crystal; space group; theory; result
Zr2RhZn; P4/mmm, tetragonal; r²SCAN; "Vzz at the Zr nucleus -0.47 ×10²¹ V/m²; EFG asymmetry parameter η at the Zr site 0.00; Zr quadrupolar coupling magnitude 1.98 MHz; highest Zr NQR frequency 0.594 MHz; Vzz at the Rh nucleus -6.13 ×10²¹ V/m²; EFG asymmetry parameter η at the Rh site 0.00"
Nb6RhPt5; Immm, orthorhombic; r²SCAN; "Vzz at the Rh nucleus -2.80 ×10²¹ V/m²; EFG asymmetry parameter η at the Rh site 0.05"
Ag4MnCl7; P1, triclinic; r²SCAN+U; "Vzz at the Mn nucleus 1.09 ×10²¹ V/m²; EFG asymmetry parameter η at the Mn site 0.75; Mn quadrupolar coupling magnitude 8.67 MHz; highest Mn NQR frequency 2.39 MHz"
alpha-PbO2-type MnF2; -; r²SCAN+U; "Vzz at the Mn nucleus -1.31 ×10²¹ V/m²; EFG asymmetry parameter η at the Mn site 0.06; Mn quadrupolar coupling magnitude 10.4 MHz; highest Mn NQR frequency 3.13 MHz; Vzz at the F nucleus -5.44 ×10²¹ V/m²; EFG asymmetry parameter η at the F site 0.54"
ScCo2BC; Cmcm, orthorhombic; r²SCAN; "Vzz at the C nucleus -1.95 ×10²¹ V/m²; EFG asymmetry parameter η at the C site 0.69"
Ba2InAlO5; Imma, orthorhombic; r²SCAN; "Vzz at the Ba nucleus 10.7 ×10²¹ V/m²; EFG asymmetry parameter η at the Ba site 0.43; Ba quadrupolar coupling magnitude 61.3 MHz; highest Ba NQR frequency 31.6 MHz; Vzz at the In nucleus 13.8 ×10²¹ V/m²; EFG asymmetry parameter η at the In site 0.23"
MnPt2; Cmcm, orthorhombic; r²SCAN; "Vzz at the Mn nucleus -1.80 ×10²¹ V/m²; EFG asymmetry parameter η at the Mn site 0.77; Mn quadrupolar coupling magnitude 14.3 MHz; highest Mn NQR frequency 3.95 MHz"
Ca3P; Pnma, orthorhombic; r²SCAN+rVV10; "Vzz at the P nucleus -2.57 ×10²¹ V/m²; EFG asymmetry parameter η at the P site 0.43"
PbUBr6; C2/c, monoclinic; r²SCAN+rVV10; "Vzz at the Pb nucleus 4.84 ×10²¹ V/m²; EFG asymmetry parameter η at the Pb site 0.09"
LiCd2(SeO3)2(OH); P21/c, monoclinic; r²SCAN; "Vzz at the Li nucleus 0.069 ×10²¹ V/m²; EFG asymmetry parameter η at the Li site 0.74; Li quadrupolar coupling magnitude 0.067 MHz; highest Li NQR frequency 0.037 MHz; Vzz at the H nucleus 4.15 ×10²¹ V/m²; EFG asymmetry parameter η at the H site 0.02"
Rb4CaCd3Cl12; Im-3m, cubic; r²SCAN+rVV10; "Vzz at the Rb nucleus 0.40 ×10²¹ V/m²; EFG asymmetry parameter η at the Rb site 0.00; Rb quadrupolar coupling magnitude 1.30 MHz; highest Rb NQR frequency 0.650 MHz; Vzz at the Ca nucleus 0.00 ×10²¹ V/m²; Vzz at the Cd nucleus -2.02 ×10²¹ V/m²"
Rh6PdPt; P4/mmm, tetragonal; r²SCAN; "Vzz at the Pd nucleus -0.52 ×10²¹ V/m²; EFG asymmetry parameter η at the Pd site 0.00; Pd quadrupolar coupling magnitude 8.30 MHz; highest Pd NQR frequency 2.49 MHz"
PtRuO4; I41md; r²SCAN; "Vzz at the Ru nucleus 12.3 ×10²¹ V/m²; EFG asymmetry parameter η at the Ru site 0.48; Ru quadrupolar coupling magnitude 137 MHz; highest Ru NQR frequency 39.4 MHz"
MnHf4(PO4)6; R-3; r²SCAN+U; "Vzz at the Mn nucleus -3.59 ×10²¹ V/m²; EFG asymmetry parameter η at the Mn site 0.00; Mn quadrupolar coupling magnitude 28.6 MHz; highest Mn NQR frequency 8.59 MHz; Vzz at the P nucleus -1.59 ×10²¹ V/m²; EFG asymmetry parameter η at the P site 0.52"
LiBa2CoH6; P-3m1, trigonal; r²SCAN; "Vzz at the H nucleus 0.27 ×10²¹ V/m²; EFG asymmetry parameter η at the H site 0.28; H quadrupolar coupling magnitude 0.018 MHz; highest H NQR frequency 0.015 MHz"
Rb5TcO4F2; Amm2, orthorhombic; r²SCAN; "Vzz at the Tc nucleus -3.58 ×10²¹ V/m²; EFG asymmetry parameter η at the Tc site 0.16; Tc quadrupolar coupling magnitude 11.2 MHz; highest Tc NQR frequency 1.85 MHz; Vzz at the F nucleus 1.02 ×10²¹ V/m²; EFG asymmetry parameter η at the F site 0.94"